Computed values

CoI2, ultrathin sheet, with the lattice vectors of FeI2 by r²SCAN -> net magnetization 1.00 μ_B/atom
HfFe2 in Fd-3m by revPBE -> net magnetization 1.12 μ_B/atom [lab value: saturation moment per atom = 0.973 μB (MgCu2 type)]
MoVTe2Se2 in P3m1, +1.5% biaxial strain in the (0001) plane, other dimensions held by LDA -> net magnetization 0.12 μ_B/atom
GdRu3Si2 in P6/mmm by PBEsol -> net magnetization 1.10 μ_B/atom